Simulation summary

ScIn$_2$N$_3$ (No. 71) by r2SCAN meta-GGA => electron band mass 0.15 m_e
MnRhPtSn (No. 216) by HSE06 hybrid DFT => mean atomic volume 16.0 Å³/atom